DFT results

At the PBEsol on HSE06 geometries level, interstitial Fe (Fe(i)) in β-trisilicon tetranitride (charge +2, spin 2, about Ci symmetry, nucleus: Si with 4 N at 1.72 to 1.78 Å, 3.47 Å from the atom with the most spin, mean of 2 alike, the highest in isotropic coupling's size of 3 such) shows a net unpaired spin inside the atomic Voronoi polyhedron of 0.002 electrons.